Simulation summary

[vdW-DF3-opt1] Mg4S2SeTe (space group #6): effective mass of electrons = 0.22 m_e
[DFT (r2SCAN)] NaRb5O2Te (space group #123): effective mass of electrons = 0.43 m_e
[DFT (r2SCAN)] AlNaSiSe4 (space group #82): effective mass of electrons = 0.76 m_e
[r²SCAN+rVV10] Cd4MgTe5 (space group #160): effective mass of electrons = 0.11 m_e
[DFT-PBEsol] In2CdGeO6 (space group #146): effective mass of electrons = 0.16 m_e
[hybrid DFT (HSE06)] Cd2RbBO3Cl2 (space group #155): effective mass of electrons = 0.52 m_e
[DFT-PBEsol] Sr2WMoO8 (space group I-4) (remark: doubtful): effective mass of electrons = 2.88 m_e
[DFT (r2SCAN)] TaSn2Sb3O12 (space group #1): effective mass of electrons = 0.51 m_e
[r²SCAN+D3(BJ)] Sn7GeAs8Se8 (space group #3) (remark: doubtful): effective mass of electrons = 0.43 m_e
[DFT-PBEsol] Ba2ScLiO4 (space group P4/mmm): effective mass of electrons = 0.52 m_e
[mBEEF] PtZrHfS6 (space group #156): effective mass of electrons = 0.69 m_e
[DFT-PBEsol] MgSr5SeS5 (space group #8) (remark: doubtful): effective mass of electrons = 0.42 m_e
[DFT (r2SCAN)] FrGe2F5 (space group #139): effective mass of electrons = 2.68 m_e
[DFT (LDA)] Li2MgCl2Br2 (space group Cmmm): effective mass of electrons = 0.32 m_e
[r²SCAN+D3(BJ)-ATM] PtNaPS4 (space group #140): effective mass of electrons = 0.51 m_e
[DFT (r2SCAN)] SrPbF6 (space group R-3): effective mass of electrons = 1.07 m_e